Computed values

compound  case  functional  remark  total energy relative to the AbA BcB configuration [meV per unit cell]
bilayer of H-MoSTe (S-Mo-Te from the bottom) in AbA CaC stacking  stacking order: bottom → top, anions: uppercase  HSE06-D3(BJ) on r²SCAN+rVV10 geometries  not checked against measurements; rough, as the gap is nearly or fully closed; sensitive to the layer spacing, which this method didn't relax  28.33